Calculated properties

Formula	Symmetry	Case	Functional	Remark	Result
KBa4Bi3O	Fmmm	Eu substituting for Ba, 1 in 16	r2SCAN meta-GGA	doubtful: it includes the strain energy of another functional's geometry	substitution energy 0.21 eV
Cl₆PdTl₂	Fm-3m, no. 225	(111) surface plane, 11.2 Å film	rSCAN	doubtful: it includes the strain energy of another functional's geometry	surface energy 0.08 J/m2
Se₆TiZr₂	-	ultrathin sheet	HSE06 hybrid DFT	-	calculated widest gap near the Fermi level 0.911 eV; calculated gap between filled and empty levels 0.911 eV
As₂In₃P	P-3m1, no. 164	neutral In vacancy (next to 6 As), 24-atom cell, from the pure elements	DFT (PBEsol)	-	formation energy 2.02 eV
Pb₃SeSn₂Te₄	I4/mmm, no. 139	-	DFT-LDA	-	formation energy -0.33 eV/atom
ruthenium trioxide	P6₃22, no. 182	-	PBEsol+DMFT	-	largest lasting moment of a d shell in the paramagnet 0.122 μB; largest instantaneous moment of a d shell 1.681 μB
K3BiO4	P-1	(110) surface, 7.6 Å film	PET-OMat-S (machine-learned potential)	-	surface energy 0.35 J/m2
Rb2PbTe2	Ibam	-	DD-PBE0	-	calculated widest gap near the Fermi level 2.334 eV; calculated gap between filled and empty levels 2.334 eV
CuNi₄Ti	F-43m, no. 216	Ag replacing Cu, 1 in 4	vdW-DF-C09	-	density of states within about 0.4 eV of the Fermi level 0.761 states/eV per atom
PdRhTi₄	P4/mmm, no. 123	(101) surface plane, 11.6 Å film	DFT (PBEsol)	-	work function 3.35 eV
BeGeN₂	I-42d, no. 122	(110) surface plane, 5.9 Å film	HSE06 hybrid DFT	-	ionization energy 6.76 eV
IrLaZn	P-6m2, no. 187	-	HSEsol	-	calculated band gap 0.00 eV
Cs₃SbTe₃	R3m, no. 160	Pb replacing Sb, 1 in 4	HSE06 hybrid DFT	-	calculated widest gap near the Fermi level 0.995 eV; calculated gap between filled and empty levels 0.787 eV; net spin moment of the cell 1 μB; largest spin moment on one atom 0.157 μB
lanthanum zirconate	Fd-3m, no. 227	As replacing O (next to 4 La), 1 in 28	HSE06 hybrid DFT	-	calculated widest gap near the Fermi level 2.568 eV; calculated gap between filled and empty levels 1.381 eV; net spin moment of the cell 1 μB; largest spin moment on one atom 0.496 μB
MoSiV	P-62m, no. 189	(10-10) surface plane, 11.5 Å film	r2SCAN+SOC	doubtful: it includes the strain energy of another functional's geometry	surface energy 2.62 J/m2
CuRh₃Sc₄	P4/mmm, no. 123	(110) surface plane, 4.5 Å film	HSE06 hybrid DFT	-	calculated band gap 0.00 eV